Calculations on Mo_{Zr} in monoclinic ZrO2 (μ_tot(q = +2) = 0 μB, μ_tot(q = +1) = 1 μB) with HSE06 hybrid DFT (remark: such values missed their lab check) yield a relaxation energy (charge +2, from the geometry of charge +1) of 0.91 eV, a Huang Rhys factor (charge +2, from the geometry of charge +1) of 17, an effective phonon energy (charge +2, along the +2/+1 configuration coordinate) of 47 meV, a relaxation energy (charge +1, from the geometry of charge +2) of 0.98 eV, a Huang Rhys factor (charge +1, from the geometry of charge +2) of 19 and an effective phonon energy (charge +1, along the +2/+1 configuration coordinate) of 46 meV. Calculations on the etch step (*O)3SiF + PF5(g) → (*O)2SiF2 + *OPF4 (PF5 breaking the Si-O back bond) on OH-terminated amorphous SiO2 (4.1 OH nm⁻²) (at the Si atom initially bonded to one F (1.56 Å) and three O (1.61, 1.62, 1.63 Å), 1.61 Å bond cleaved, 1.45 nm² surface cell) with r2SCAN+rVV10 (remark: this method missed its lab check on barriers; one patch of a glass that a learned potential made; one site of one small amorphous model; the surface is metastable, as it has a lower form) yield an activation barrier (from the adsorbed state) of 1.21 eV, a transition-state energy (relative to the separated reactants) of 0.51 eV, a reverse barrier of 0.74 eV and an overall barrier (largest rise from any state to a later one) of 1.21 eV. Calculations on the Te_{Si}–C_{i} complex in Si (charge +2, C1 symmetry, local vibrational mode: the 3rd highest of 5, mostly of atoms other than the defect's C) with r2SCAN meta-GGA yield an isotope shift of the harmonic wavenumber (¹³C in place of ¹²C at the defect's C) of -1.7 cm-1. With HSE06 on r2SCAN+rVV10 geometries, we obtain for non-polar orthorhombic HfO2 (space group Pbcn) doped with 9.38 cat.% Cd and charge-balanced by oxygen vacancies on 4.69% of oxygen sites (σ = 0, single SQS configuration, Hf29Cd3O61) (remark: not checked against measurements) a theoretical band gap (counting any defect levels) of 4.46 eV. With B2GP-PLYP-D3(BJ)//ωB97X-D3(BJ), we obtain for the gas-phase ion-pair formation e⁻ + SiMe2(SMe) → SiMe2⁺ + SMe⁻ + e⁻ (remark: not checked against measurements) a thermochemical threshold energy at 0 K of 8.65 eV. Calculations on the gas-phase dissociation TiCp(NMe2) → Ti(NMe2) + Cp with PBE0-D3(BJ)//ωB97X-D3(BJ) (remark: not checked against measurements; a ground state's spin is unsure) yield a bond dissociation energy at 0 K of 4.26 eV. Calculations on Ru(dmbd)(CO)3 adsorbed on Ru(0001) precovered with 7.5 NH per nm² (1.59 nm² cell, dmbd: 2,3-dimethylbutadiene) with rev-vdW-DF2 yield a net Bader charge on the adsorbate of -1.30 e, a work function change on adsorption of 0.40 eV and a highest harmonic wavenumber of the adsorbate of 3129 cm-1. With r2SCAN+rVV10, we obtain for hexagonal wurtzite Al0.67Sc0.33N with 4.17% anion-site As doping (cell and ions relaxed to zero stress, one Al32Sc16N46As2 SQS cell, single ferroelectric domain) (remark: not checked against measurements) an elastic constant C11 of 298 GPa, an elastic constant C12 of 146 GPa, an elastic constant C13 of 118 GPa, an elastic constant C33 of 240 GPa and an elastic constant C44 of 92 GPa. With PBE0-D3(BJ)//ωB97X-D3(BJ), we obtain for the gas-phase dissociation InH2(OiPr) → InH2 + OiPr (remark: not checked against measurements) a bond dissociation energy at 0 K of 3.21 eV. With one-shot HSE06 on r2SCAN+rVV10 orbitals and geometries, we obtain for a free-standing (001) film of 6 cation layers cut from brookite (Pbca) TiO2 (indexed on a 9.2 × 5.4 × 5.1 Å cell, with 5 H2O taken up on each face per 50 Å² cell) (remark: not checked against measurements; some molecules are loosely bound and turn easily; sensitive to the arrangement of H; one-shot gaps come out too wide in this compound; the k-mesh can miss a band edge) an electron affinity (from the bulk band edge, face with the higher vacuum level) of 3.17 eV and an electron affinity (from the bulk band edge, face with the lower vacuum level) of 2.43 eV. With scalar-relativistic r2SCAN, we obtain for the phosphorus–zinc neutral-atom pair in isolation (lowest-energy state found, separate α and β spatial orbitals) an expectation value of S² (1.8 Å apart) of 0.76, an expectation value of S² (2 Å apart) of 0.76 and an expectation value of S² (2.2 Å apart) of 3.76. Calculations on a Zn atom (bonded to 4 O; 3.32 Å from the defect) at an O vacancy holding two H (charge 0; as two H on metals; the missing O was bonded to 1 Ga and 2 Zn; nearest metals Zn at 1.7 Å, Ga at 2.2 Å, Zn at 2.6 Å, Zn at 3.3 Å and Ga at 3.7 Å) in a-InGaZnO4 at a low density of 5.53 g/cm³ with r2SCAN meta-GGA (remark: not checked against measurements; a learned potential made the glass; includes a lasting rearrangement of the glass; with the core hole its sign may differ) yield an initial-state Zn 1s binding-energy shift (relative to its element's mean in the defect-free film) of -0.29 eV and an initial-state Zn 1s binding-energy shift (relative to the same atom without the defect) of 0.11 eV. With rev-vdW-DF2, we obtain for SiH2Cl2 adsorbed on Si-terminated NiSi2(111) a zero-point energy change on adsorption of 0.02 eV, a net Bader charge on the adsorbate of -0.04 e, a work function change on adsorption (one adsorbate per 1.15 nm²) of -0.20 eV and a highest harmonic wavenumber of the adsorbate of 2212 cm-1. With DFT (PBEsol), we obtain for Hf0.5Zr0.5O2 in the tetragonal P42/nmc phase (in-plane cell vectors of the polar phase's (101) plane scaled by -3% biaxial strain, own orientation of lowest energy, one special quasi-random Hf16Zr16O64 cell) (remark: the same calculation in r2SCAN+rVV10 missed its lab check; functionals disagree widely) a mean static permittivity (at fixed strain) of 39.6, a static permittivity normal to the film (at fixed strain, with its fourfold axis at about 45° to the film's normal) of 45.1, a lowest principal static permittivity (at fixed strain) of 17.9, a middle principal static permittivity (at fixed strain) of 40.0 and a highest principal static permittivity (at fixed strain) of 60.9. With ωB97M-V//ωB97X-D3(BJ), we obtain for the gas-phase dissociation AlMe2(dmp)⁺ → AlMe(dmp)⁺ + CH3 (dmp: 3-dimethylaminopropyl) (remark: not checked against measurements) a dissociation energy at 0 K of 0.87 eV. Calculations on tricarbonyl(trimethylenemethane)ruthenium adsorbed on a full inhibitor layer of hexafluoroacetylacetone (enol) (bound by Hhfac → C5HO2F6* + ½ H2; 2.7 per nm²) on clean Cu(111) (surface cell area 1.48 nm², p = 10 Pa) with transition-state theory on optB88-vdW//r2SCAN+rVV10 (remark: not checked against measurements; with estimated vibrations) yield a log10 of the equilibrium fractional coverage by the intact molecule, ignoring reactions (250 °C) of -9.4. With rev-vdW-DF2//r2SCAN+rVV10, we obtain for hydroxylated bixbyite In2O3(111) (3.4 bridging OH per nm²) with adsorbed CO (coverage 0.56 per nm², reacted: CHO2 (with OH from the surface, on In)) (remark: not checked against measurements; other products may be lower) a reactive adsorption energy from the gas (negative if exothermic) of -0.45 eV. With PBEsol (partly with r2SCAN force constants) + T-matrix and Boltzmann transport, we obtain for Se on Ge's site in diamond-cubic Ge in Fd-3m (neutral, 1e20 defects/cm³, 300 K, relaxation-time approximation) (remark: the same calculation in r2SCAN missed its lab check; rough, as its electronic state depends on the k-points; the host's gap nearly or wholly closes in this functional; the force constants are rough) a phonon frequency (below which 50% of the heat is carried) of 0.99 THz and a phonon mean free path (below which 50% of the heat is carried) of 600 nm. With DD-RSH-CAM, we obtain for Ir_{Ta} in B-Ta2O5 in C2/c a highest stable charge of 3 e and a lowest stable charge of -2 e. Calculations on the Σ51 (551)[1-10] symmetric tilt grain boundary in fcc Au with r2SCAN + Landauer transport (remark: this method missed its lab check; a lower structure may exist) yield a specific resistance of 0.153 fΩ m², a mean electron reflection probability of 12.1 % and a Landauer conductance per area of 0.7895 ×10¹⁵ S/m². With HISS, we obtain for a Se vacancy with added N near the interface of amorphous HfO2 on monolayer WSe2 (z = 1.6 Å into the WSe2 monolayer, with z = 0 at interface 1) (remark: one site in one model; not checked against measurements) a binding energy (positive if bound) relative to a free N atom (charge 0 before and after) of 6.13 eV, a binding energy (positive if bound) relative to a free N atom (charge -1 before and after) of 6.90 eV, a binding energy (positive if bound) relative to a free N atom (Fermi level at the VBM of monolayer WSe2) of 6.13 eV, a binding energy (positive if bound) relative to a free N atom (Fermi level at mid-gap of monolayer WSe2) of 6.76 eV and a binding energy (positive if bound) relative to a free N atom (Fermi level at the CBM of monolayer WSe2) of 6.81 eV. With DFT (PBEsol), we obtain for wurtzite GaN with Lu on 16.7% of the cation sites (stress-free, one quasi-random Ga40Lu8N48 cell, uniform polarization reversal through the layered hexagonal structure) (remark: the same calculation in r2SCAN+rVV10 missed its lab check; real films switch at far lower fields) an intrinsic coercive field from the path's steepest slope (forward) of 29.3 MV/cm and an intrinsic coercive field from the path's steepest slope (backward) of 29.3 MV/cm. With LAK on r2SCAN geometries, we obtain for an O atom (bonded to 2 In and 1 Zn; 3.16 Å from the defect) at an O vacancy holding one H (charge -1; as H on metal; the missing O was bonded to 1 In, 1 Ga and 2 Zn; nearest metals Zn at 2.0 Å, In at 2.1 Å, Zn at 2.3 Å, Ga at 2.4 Å and Zn at 2.9 Å) in amorphous In-Ga-Zn oxide (In:Ga:Zn = 5:1:6) (remark: such values missed their lab check; a learned potential made the glass; it may ionize in a larger cell; metals trap two of the electrons, and in HSE06 such forms are almost never as stable as charge +1) a quadrupole coupling C_Q of ¹⁷O of 3.78 MHz. With CCSD(T)//PBE0-D3(BJ), we obtain for the gas-phase reaction InMe2(tBu) → InHMe2 + Me2C=CH2 (remark: not checked against measurements) a reaction enthalpy at 298 K of 73.2 kJ/mol. Calculations on interstitial H in a non-crystalline In-Ga-Zn mixed oxide (In:Ga:Zn = 4:1:1 by moles of metal) (in charge state +1, bonded as H–O(In)3 with O–In distances 2.09, 2.28, 2.41 Å, next O 2.04 Å from H) with r2SCAN meta-GGA (remark: a learned potential made the glass; this method's wavenumbers just missed their lab check) yield a harmonic O-H stretch wavenumber of 3638 cm-1, a O-H bond length of 0.972 Å and a Bader charge of H of 0.59 e. Calculations on interstitial H in a non-crystalline In-Ga-Zn mixed oxide (In:Ga:Zn = 5:1:3 by moles of metal) (average of all samples) with DD-PBE0 (remark: a learned potential made the glass; not checked against measurements) yield a transition level below conduction band (+1/-1, between each charge's most stable site, counting only the hydride at -1) of -0.86 eV. Calculations on C diffusing outward at the Rh(110) surface (initial state: most stable subsurface site down to 2.15 Å, final state: most stable surface site, 1.6 C atoms nm⁻²) with rev-vdW-DF2 + harmonic transition-state theory yield a log10 of the rate constant in s⁻¹ (200 °C) of 10.2, a log10 of the rate constant in s⁻¹ (300 °C) of 10.7 and a log10 of the rate constant in s⁻¹ (400 °C) of 11.1. With DFT-LDA, we obtain for (Al + F)-doped rutile TiO2 (8-f.u. cell, 1 Ti replaced with Al, 1 O replaced with F) ((101) film with in-plane lattice fixed to IrO2, most favorable arrangement found, P1 symmetry, in the ideal rutile frame, one domain, fixed-cell response at 0 K) (remark: the same calculation in r2SCAN+rVV10 missed its lab check; for one orientation of the dopants; undoped rutile TiO2 comes out much too soft) a lowest principal static permittivity of 65.6, a middle principal static permittivity of 97.0 and a highest principal static permittivity of 116. With r2SCAN meta-GGA, we obtain for H_i near the SiO2/Si0.75Ge0.25(110) interface, Si0.75Ge0.25 coherently strained to Si (0.6 Å into the Si0.75Ge0.25 from interface 2, bonded to 1 O at charge +1, bonded to 1 Si at charge -1, Fermi level at the VBM of Si0.75Ge0.25, against H2 molecules) (remark: one site in one model; not checked against measurements) a formation energy (charge 0) of 1.40 eV and a formation energy (charge -1) of 1.47 eV. Calculations on the aqueous cleavage of the Ge-O bond of GeH3-OH by F⁻ (3 further explicit waters, etchant at 1 mol/L, associative path) with LC-ωPBE-D3(BJ)/SMD//B3LYP-D4 (remark: this method missed its lab check; rough, as its top isn't a saddle) yield a Gibbs energy barrier at 25 °C (largest rise from the reactants or any minimum reached first) of 87.5 kJ/mol and a log10 of the Eyring rate per bond in s⁻¹ (25 °C, 1 mol/L of etchant) of -2.5. Calculations on an ordered monolayer of the alkyne C6H10 (R-C≡CH → RCC* + ½ H2, R = butyl) on bare W(110) (3.54 molecules per nm², 1 per cell) with optB88-vdW on rev-vdW-DF2 geometries (remark: not checked against measurements) yield a reaction energy per molecule (from the uncoated surface and the gas, negative if favourable) of -3.99 eV. With r2SCAN+rVV10, we obtain for the reaction OctPO3H2 → C8H18O3P* + H* (by O-H scission, with the H going to the surface's N; OctPO3H2 = octylphosphonic acid) on bare TiN(100) (1.78 nm² cell) a length of the new H-N bond in the product of 1.02 Å.